Calculated properties

Q: What does r²SCAN+D3(BJ)-ATM give for wurtzite BN ((10-10) biaxial strain, ε∥ = +1.6%, ε⊥ = 0)?
A: The calculated band gap is 5.73 eV.
When unstrained BN (hexagonal, P63/mmc) is measured, the band gap is 6.0 eV.

Task: estimate the SCAN result for the Mo-Pt-Ni-Al compound MoPtNiAl3 (space group Amm2, no. 38).
Answer: density of states within about 0.2 eV of the Fermi level 0.453 states/eV per atom

Task: estimate the GGA-PBE result for LaBiAl2O6 (space group R32) (+1.5% biaxial strain in the (0001) plane).
Answer: energy relative to the unstrained cell 5.894 meV/atom and mean in-plane stress, positive in tension 5.873 GPa

Q: What does GGA-PBE give for TaNbV2O10 (space group Pm) (-1% uniaxial strain along [010])?
A: The volume is 13.3 Å³ per atom.

Task: estimate the r²SCAN result for a sheet of BSb (+2.4% biaxial strain in its plane).
Answer: energy relative to the unstrained cell 26.24 meV/atom and mean in-plane stress, positive in tension 2.846 N/m

Task: estimate the CHGNet 0.3.0 (machine-learned potential) result for ordered Cd0.5Hg0.5Se0.5Te0.5 (space group R3m, no. 160) (external pressure of 3 GPa) (remark: doubtful: it relaxed to a cell whose proportions differ from the given one's by over 8%; without LO-TO splitting).
Answer: highest zone-center phonon 152 cm⁻¹

Q: What does GGA-PBE give for the magnesium copper arsenide Mg3Cu3As4 (space group P-43m, no. 215)?
A: The volume is 20.9 Å³ per atom.

Task: estimate the EAM (force field) result for the Au-Ag compound AuAg (space group P4/mmm, no. 123).
Answer: shear modulus (Hill average) 34.49 GPa, Young's modulus (Hill average) 95.47 GPa, Poisson's ratio (Hill average) 0.384, longitudinal speed of sound in a polycrystal 3.481 km/s, transverse speed of sound in a polycrystal 1.511 km/s and elastic Debye temperature 198.6 K